First-principles data

* Ti2Al2C3 [C2/m, #12]: r2SCAN meta-GGA volume per atom 11.3 Å3/atom
* Y4Pb5Ge [C2/m, #12]: r2SCAN meta-GGA DOS near EF (about ±0.2 eV) 0.450 states/eV per atom
* MgLi2SiS2Se2 [Fmm2, #42]: DFT-LDA (remark: doubtful: it includes the strain energy of another functional's geometry) ΔE relative to the C2 configuration 5.121 meV per atom
* ordered Sn1.5Si1.5N4 [C2, #5], +1% uniaxial strain parallel to [001]: GW (G₀W₀@r2SCAN) calculated band gap Eg 2.86 eV
* WCu7 [Fm-3m]: HSE12s lowest optical-branch frequency at the BZ center (negative for an imaginary mode) 43.01 cm⁻¹
* HgNiC4N4S4 [I-4, #82]: MS-B86bl largest single-site spin moment (m_max) 1.620 μB
* ordered W0.5Mo0.5IrCo2 [Amm2, #38]: AM05 DOS near EF (about ±0.2 eV) 0.811 states/eV per atom, DOS spin polarization near EF 6.95 %, largest single-site spin moment (m_max) 0.600 μB
* SrZnBiF [P4/nmm, #129]: r2SCAN meta-GGA volume per atom 22.8 Å3/atom
* Ca2Al2Se5 [P-3m1, #164]: r2SCAN+D3(BJ) formation energy per atom -1.53 eV per atom
* Hf3FeRh2 [P4/mmm]: DFT (PBEsol) volume per atom 16.2 Å3/atom
* KFeTa2O6 [Fm-3m, #225]: DFT (PBEsol) (remark: not the ground state) largest single-site spin moment (m_max) 3.276 μB, Poisson's ratio from the Hill-averaged bulk and shear moduli 0.302, longitudinal wave speed cL in a polycrystal 6.801 km s⁻¹, transverse acoustic velocity vT in polycrystalline form 3.619 km s⁻¹, Debye characteristic temperature from elastic data 519.6 K
* MgAg2GeSe4 [C2, #5]: r2SCAN meta-GGA ΔE relative to the I-42m configuration -19.46 meV per atom